First-principles data

We ran r2SCAN meta-GGA on a neutral Hf vacancy in HfTiN2 (P4/mmm) (32-atom cell) and found that its average nearest-neighbor outward relaxation at the defect site is 0.031 Å and its max. displacement of host atoms is 0.117 Å.